DFT results

r2SCAN+rVV10 shifted to the HSE06 gap predicts that monoclinic C14H14Cl2CoN4 in P21 has an onset of direct absorption at 1 per μm of 4.42 eV, a calculated onset above band gap of 0.05 eV, an onset of direct absorption at 10 per μm of 6.02 eV, a direct absorption at 589 nm of 0.00 per μm and an efficiency of an ideal solar cell 0.5 μm thick by direct absorption of 0.0 %. r2SCAN shifted to the HSE06 gap predicts that monoclinic Na3SbO4 in P2/c has an onset of direct absorption at 1 per μm of 4.52 eV, a calculated onset above band gap of 0.36 eV, an onset of direct absorption at 10 per μm of 5.12 eV, a direct absorption at 589 nm of 0.00 per μm and an efficiency of an ideal solar cell 0.5 μm thick by direct absorption of 0.0 %. r2SCAN+rVV10 shifted to the HSE06 gap gives tetragonal Cs3Mg2Br5Cl2 in I4/mmm an onset of direct absorption at 1 per μm of 4.91 eV, a calculated onset above band gap of 0.28 eV, an onset of direct absorption at 10 per μm of 6.33 eV, a direct absorption at 589 nm of 0.00 per μm and an efficiency of an ideal solar cell 0.5 μm thick by direct absorption of 0.0 %. r2SCAN shifted to the HSE06 gap predicts that monoclinic TbHP4O12 in P21/c (remark: 4f levels left out) has an onset of direct absorption at 1 per μm of 8.41 eV, a calculated onset above band gap of 0.70 eV, an onset of direct absorption at 10 per μm of 8.94 eV, a direct absorption at 589 nm of 0.00 per μm and an efficiency of an ideal solar cell 0.5 μm thick by direct absorption of 0.0 %. r2SCAN+U shifted to the HSE06 gap gives monoclinic Na2MnP5O15 in P21/m an onset of direct absorption at 1 per μm of 4.15 eV, a calculated onset above band gap of 0.57 eV, an onset of direct absorption at 10 per μm of 4.25 eV, a direct absorption at 589 nm of 0.00 per μm and an efficiency of an ideal solar cell 0.5 μm thick by direct absorption of 0.2 %. r2SCAN+U shifted to the HSE06 gap gives Tl2MnF4 in I4/mmm an onset of direct absorption at 1 per μm of 4.10 eV, a calculated onset above band gap of 0.60 eV, an onset of direct absorption at 10 per μm of 5.24 eV, a direct absorption at 589 nm of 0.00 per μm and an efficiency of an ideal solar cell 0.5 μm thick by direct absorption of 0.2 %. r2SCAN+U+rVV10 shifted to the HSE06 gap gives hexagonal CsCoCl3 in P63/mmc an onset of direct absorption at 1 per μm of 4.47 eV, a calculated onset above band gap of 0.12 eV, an onset of direct absorption at 10 per μm of 5.25 eV, a direct absorption at 589 nm of 0.00 per μm and an efficiency of an ideal solar cell 0.5 μm thick by direct absorption of 0.0 %. r2SCAN+U shifted to the HSE06 gap gives monoclinic LaY3Cr4O12 in Pm an onset of direct absorption at 1 per μm of 4.64 eV, a calculated onset above band gap of 0.25 eV, an onset of direct absorption at 10 per μm of 5.20 eV, a direct absorption at 589 nm of 0.00 per μm and an efficiency of an ideal solar cell 0.5 μm thick by direct absorption of 0.0 %. r2SCAN shifted to the HSE06 gap + SOC gives monoclinic RbHgIF2 in P21/m an onset of direct absorption at 1 per μm of 3.26 eV, a calculated onset above band gap of 0.22 eV, an onset of direct absorption at 10 per μm of 4.28 eV, a direct absorption at 589 nm of 0.00 per μm and an efficiency of an ideal solar cell 0.5 μm thick by direct absorption of 2.7 %. r2SCAN shifted to the HSE06 gap + SOC predicts that monoclinic K5NaI6 in C2/m has an onset of direct absorption at 1 per μm of 4.66 eV, a calculated onset above band gap of 0.05 eV, an onset of direct absorption at 10 per μm of 5.73 eV, a direct absorption at 589 nm of 0.00 per μm and an efficiency of an ideal solar cell 0.5 μm thick by direct absorption of 0.0 %. r2SCAN shifted to the HSE06 gap predicts that orthorhombic CuSe2O5 in Pbcn has an onset of direct absorption at 1 per μm of 3.04 eV, a calculated onset above band gap of 0.00 eV, an onset of direct absorption at 10 per μm of 3.71 eV, a direct absorption at 589 nm of 0.00 per μm and an efficiency of an ideal solar cell 0.5 μm thick by direct absorption of 3.8 %. r2SCAN shifted to the HSE06 gap predicts that orthorhombic Be2PN3 in Cmc21 has an onset of direct absorption at 1 per μm of 6.98 eV, a calculated onset above band gap of 0.65 eV, an onset of direct absorption at 10 per μm of 7.56 eV, a direct absorption at 589 nm of 0.00 per μm and an efficiency of an ideal solar cell 0.5 μm thick by direct absorption of 0.0 %. r2SCAN+rVV10 shifted to the HSE06 gap predicts that orthorhombic Hg(NO3)I in Pnma has an onset of direct absorption at 1 per μm of 3.88 eV, a calculated onset above band gap of 0.26 eV, an onset of direct absorption at 10 per μm of 4.51 eV, a direct absorption at 589 nm of 0.00 per μm and an efficiency of an ideal solar cell 0.5 μm thick by direct absorption of 0.3 %. r2SCAN shifted to the HSE06 gap predicts that trigonal Fr3PbHg2F9 in P-3m1 has an onset of direct absorption at 1 per μm of 4.11 eV, a calculated onset above band gap of 1.40 eV, an onset of direct absorption at 10 per μm of 4.17 eV, a direct absorption at 589 nm of 0.00 per μm and an efficiency of an ideal solar cell 0.5 μm thick by direct absorption of 0.0 %. r2SCAN shifted to the HSE06 gap predicts that rhombohedral Na3Ga3GeO8 in R-3m has an onset of direct absorption at 1 per μm of 5.60 eV, a calculated onset above band gap of 0.41 eV, an onset of direct absorption at 10 per μm of 6.01 eV, a direct absorption at 589 nm of 0.00 per μm and an efficiency of an ideal solar cell 0.5 μm thick by direct absorption of 0.0 %. r2SCAN+rVV10 shifted to the HSE06 gap gives triclinic C9H7FO2S in P-1 an onset of direct absorption at 1 per μm of 5.20 eV, a calculated onset above band gap of 0.09 eV, an onset of direct absorption at 10 per μm of 5.23 eV, a direct absorption at 589 nm of 0.00 per μm and an efficiency of an ideal solar cell 0.5 μm thick by direct absorption of 0.0 %.